First-principles data

Task: estimate the RPBE//rev-vdW-DF2 result for C$_2$H$_2$ on the Co/Si-terminated (100) surface of CoSi (remark: the same calculation in rev-vdW-DF2 missed its lab check on binding energies).
Answer: ΔG$_{ads}$ (harmonic approximation, 200 °C, 10 Pa) -0.05 eV, ΔG$_{ads}$ (harmonic approximation, 300 °C, 10 Pa) 0.21 eV and ΔG$_{ads}$ (harmonic approximation, 400 °C, 10 Pa) 0.48 eV